First-principles data

amidinate ligand loss Al(Me-amd)Cl2* → AlCl2* + Me-amd* on mixed Al/Ru-terminated RuAl(110), Me-amd: N,N'-dimethylacetamidinate | optB88-vdW//rev-vdW-DF2 (remark: this method puts whole depositions too far uphill) | reaction energy with each species adsorbed separately 0.21 eV
OH- and H-passivated Si(100)-2×1 (one of each per dimer, OH lining one side of the row and H the other), Cl atom (bonded to Nb; Cl-Nb 2.27 Å) of intact adsorbed NbCl5, coverage = 0.85/nm2 | r²SCAN ΔSCF on r²SCAN+rVV10 geometries (remark: not checked against measurements; the surface is metastable, as it has a lower form; less sure, as electrons probably drifted into a level that the hole pulls down) | core-level Cl 2p3/2 binding-energy shift relative to Cl bonded to Nb in gaseous NbCl5, a mean over 5 such atoms -2.10 eV | final-state (screening) contribution to the Cl 2p3/2 binding-energy shift relative to Cl bonded to Nb in gaseous NbCl5, averaged over 5 such atoms -1.53 eV
clean AlN(10-10), surface Al atom (bonded to 3 N, and to Si of the adsorbate; 0.1 Å above the adsorbate-free surface's top heavy atom) beside the adsorbed product of the step Si2Cl6 → SiCl3* + SiCl3* (SiCl3 = trichlorosilyl), coverage = 1.08/nm2 | PBEsol ΔSCF on r²SCAN+rVV10 geometries (remark: its lab check passed, but had no case like this; its calibration, in a metal, may not carry over; the product may have lower forms) | Al 2p3/2 binding energy (referenced to the vacuum level of the adsorbate-free surface, calibrated to one measured line) 78.69 eV
ZB indium phosphide, chromium at the indium position (CrIn), total magnetic moment 3 μB for q = 0 and 4 μB for q = -1 | DD-r²SCAN (remark: such barriers missed their lab check, and real ones can be far lower) | nonradiative electron capture barrier in the Marcus approximation, charge state 0 before capture 0.17 eV | Marcus-theory energy barrier to hole capture, initial charge -1 0.78 eV
amorphous SiO2 (low density), one NO molecule, at the bottleneck of one simulation cell, centered 2.93 Å from the nearest atom of the unperturbed glass, shortest guest–host contact N···O 2.95 Å | r²SCAN on r²SCAN+rVV10 geometries (remark: not checked against measurements; the glass is a bond-switching model; the search can miss sites where the gas takes an electron or reacts; what the saddle joins is unconfirmed; the top is approximate, as no saddle converged) | activation energy for permeation, from the gas phase to the top of the easiest path through the glass -0.03 eV | migration barrier from the lowest-energy site to the highest saddle point on the most favorable path through the glass 0.10 eV
reaction Sc(Me-amd)Cp2* → ScCp2* + Me-amd* on Al/Sc-terminated Al3Sc(111) precovered with 2.5 CH3CH(CH2)CH3 per nm², 2.03 nm² cell, Me-amd: N,N'-dimethylacetamidinate | RPBE//rev-vdW-DF2 (remark: the barrier may be far too high, as the path may not begin at the reactant's lowest pose; the clean surface's value is doubtful; it binds differently on the clean surface) | E_TS(covered) − E_TS(clean), both relative to the gas phase 3.18 eV
the gas-phase protolysis Ir(Me-amd)(CO)2 + HCl → IrCl(CO)2 + HMe-amd, HMe-amd: N,N'-dimethylacetamidine, Me-amd: N,N'-dimethylacetamidinate | r²SCAN-D4//ωB97X-D3(BJ) (remark: the same calculation in ωB97M-V missed its lab check on transition metals' reaction enthalpies) | ΔH_r(T = 298 K) 61.6 kJ mol⁻¹
bare HfO2(-111) in the monoclinic phase, reaction AlMe2Cl → AlMeCl* + Me* (dissociative adsorption), A_cell = 1.31 nm² | rev-vdW-DF2//r²SCAN+rVV10 (remark: not checked against measurements) | E_ads before reaction (negative = bound) -2.58 eV | reaction energy referenced to the separated reactants, for the most favorable site found -2.18 eV
gaseous Rh(iPr-amd)(CO)2, name: dicarbonyl(N,N'-diisopropylacetamidinato)rhodium | G0W0@ωB97X-D3(BJ)//ωB97X-D3(BJ) (remark: not checked against measurements) | binding energy of occupied level 13, counted from the highest, with levels of like energy grouped 14.3 eV | binding energy of occupied level 14, counted from the highest, with levels of like energy grouped 14.7 eV | binding energy of occupied level 15, counted from the highest, with levels of like energy grouped 15.2 eV | binding energy of occupied level 16, counted from the highest, with levels of like energy grouped 15.4 eV | binding energy of occupied level 17, counted from the highest, with levels of like energy grouped 15.5 eV | binding energy of occupied level 18, counted from the highest, with levels of like energy grouped 15.7 eV
gaseous OsC8F6HN2O3, the monomer of Os2(C5HF6N2)2(CO)6 (C5HF6N2 has SMILES FC(F)(F)c1cc(C(F)(F)F)[n-]n1), from the crystal with space group P-421m, 2 formula units per primitive cell | rev-vdW-DF2 | lowest harmonic vibrational wavenumber 14 cm^-1
amorphous In-Ga-O with In:Ga = 1:2, O atom (neighbours Ga at 1.85 Å (which has 4 O), Ga at 1.87 Å (4 O), Ga at 2.01 Å (5 O); 1.96 Å from the defect) at an O vacancy with one H 3.4 Å away (charge +1; as H on metal; the missing O was bonded to 1 In and 3 Ga; the metals nearest to the vacant site are Ga at 1.8 Å, Ga at 2.0 Å, Ga at 2.2 Å, In at 2.7 Å and Ga at 3.3 Å) | r2SCAN (remark: not checked against measurements; a learned potential made the glass; without the cell's charged background, about 0.2 eV higher per unit of positive charge; with the core hole its sign may differ) | initial-state oxygen 1s core-electron binding energy minus its mean value in the film without defects 0.52 eV | initial-state O 1s core-level binding energy shift relative to the same atom in the defect-free structure 0.67 eV
perovskite CaTiO3 with 2 substitutional Er_Ti and 1 V_O in 8 formula units, most stable configuration found, fully relaxed cell, P1 symmetry | r²SCAN+rVV10 (remark: not checked against measurements; 4f levels left out) | calculated energy band gap 3.5 eV